DFT results

## ZnBiAlSeTe3 (P1)
AK13 results
remark: doubtful
orientationally averaged effective hole mass (harmonic average): 0.493 mₑ

## Ir7Sn (Fm-3m)
DFT (r2SCAN) results
remark: doubtful
electronic DOS in a window of about ±0.2 eV centered on the Fermi energy: 0.729 states/eV per atom
elastic modulus C44: 208.0 GPa

## PtTi (C2/m)
DFT (r2SCAN) results
formation enthalpy: -0.91 eV per atom

## C2H6N10S2 (P-1), under an applied pressure of 4.5 GPa
rVV10 results
volume: 9.2 Å3/atom